rutile-type iridium(IV) oxide(100) surface, 4.5 Å film / PBE / workfunction 6.1 eV
PtNiGe$_{2}$(010) surface (space group Pmc2$_{1}$), 6.0 Å film / PW91 / workfunction 4.6 eV
HfTiGa2As2 (space group C2), (100) surface, 8.9 Å film / r2SCAN / workfunction 4.3 eV
CoNiSi$_{4}$(10-10) surface (space group R-3m), 6.5 Å film / PBEsol / workfunction 4.9 eV
Hf$_{2}$NiCu(010) surface (space group Amm2), 8.1 Å film / PBEsol / workfunction 3.7 eV
Hf$_{2}$Au(110) surface (space group I4/mmm), 4.5 Å film / PBE / workfunction 3.9 eV
HfMoSi(010) surface (space group Pnma), 3.5 Å film / PBEsol / workfunction 4.0 eV
niobium diboride, (11-20) film, about 9 Å thick, with W for the outermost Nb / optB86b-vdW / workfunction 5.5 eV
nickel(311) surface, 14.5 Å film / LDA / workfunction 5.1 eV [measured: Ni (Fm-3m): work function 4.91 eV (mean of literature values)]
NiAl$_{2}$(001) surface (space group Immm), 16.0 Å film / PBE / workfunction 4.1 eV
Pt$_{3}$Se$_{4}$Te$_{2}$ (space group P3m1), sheet, 2 layers / PBE (remark: doubtful) / workfunction 5.2 eV
MoVS$_{3}$Te (space group Pm), sheet, 1 layer / r2SCAN (remark: doubtful) / workfunction 6.1 eV
calcium monosilicide, (100) film, about 11 Å thick, with Ba for the outermost Ca / r2SCAN / workfunction 2.9 eV
VW$_{2}$Si$_{6}$(001) surface (space group Fmmm), 20.4 Å film / PBE / workfunction 4.3 eV
KFe2S3 (space group Cmcm), (110) surface, 20.0 Å film / r2SCAN (remark: doubtful) / workfunction 3.8 eV
hcp technetium(10-10) surface, 7.1 Å film / r2SCAN / workfunction 4.5 eV [measured: Tc (P63/mmc): work function 4.88 eV (polycrystal)]